Computed values

| Formula | System | Functional | Remark | Electron affinity χ [eV] |
|---|---|---|---|---|
| GeBiSbS4 | nanosheet | DFT-r2SCAN | - | 5.0 |
| Ge2Bi2Se5 | sheet | DFT-r2SCAN | - | 4.8 |
| ordered HfSe0.75Te1.25 | nanosheet, strained +1.5% along both in-plane axes | DFT-r2SCAN | doubtful | 4.7 |
| SnInBiTe4 | nanosheet, uniaxially strained by +3% along a shortest lattice vector | DFT (LDA) | doubtful | 5.1 |
| tin disulfide | nanosheet, strained +1% along both in-plane axes | DFT-PBEsol | - | 5.3 |
| InGa2TeSe2 | nanosheet, +3% in-plane uniaxial strain perpendicular to the shortest lattice vector | DFT-PBEsol | doubtful | 4.1 |
| indium monoselenide | nanosheet, uniaxially strained by -0.8% along a shortest lattice vector | PBEsol+D3(BJ) | - | 4.1 |